Computed values

With DFT (r2SCAN), we obtain for tetragonal FeNaS2 (I-42d, no. 122) a largest single-site spin moment (m_max) of 3.485 Bohr magnetons. With rVV10, we obtain for Nb2VMn3 (P63/mmc) (spins parallel) (remark: doubtful) a largest single-site spin moment (m_max) of 0.795 Bohr magnetons.